First-principles data

formula	space group	system	theory	remark	result
TiTaAl2	Pmmm	at 6 GPa	DFT (PBEsol)	without LO-TO splitting	highest-frequency Γ mode without LO–TO splitting 343 cm⁻¹
Mg3Cd4SeTe6	Cm	-1% biaxial strain in the (001) plane	DFT (PBEsol)	-	distance from Cd to its farthest first-shell neighbor 2.799 Å; ε_⊥ (normal to the (001) plane) 1.205 %
Hg2SeTe	P3m1	-	r2SCANh	doubtful: the k-mesh, or the interpolation on it, may be too coarse	computed minimum direct band gap 0.235 eV
Bi3SbTe6	R3m	-2.4% biaxial strain in the (0001) plane	PBE+D3(BJ)	-	energy difference ΔE with respect to the unstrained lattice 8.114 meV/atom; average in-plane stress (tensile positive) -1.679 GPa
In2GeSiO7	Cm	-	DFT-LDA	-	computed minimum direct band gap 2.638 eV
ordered In0.5Ga0.5Se0.75Te0.125S0.125	Amm2	-1% uniaxial strain along [010]	DFT (PBE)	-	density of electronic states g(E) within roughly 0.4 eV on either side of the Fermi level 0.053 states/eV per atom; energy difference ΔE with respect to the unstrained lattice 0.273 meV/atom; uniaxial stress σ (positive in tension) -0.304 GPa
alpha-cristobalite GeO2	P41212	+2.4% biaxial strain in the (001) plane, other dimensions held	PET-OMat-S (machine-learned potential)	-	energy difference ΔE with respect to the unstrained lattice 2.892 meV/atom; average in-plane stress (tensile positive) 1.166 GPa
KBiZr2O6	Pmm2	at 5 GPa	HSE06@PBE	-	computed minimum direct band gap 4.990 eV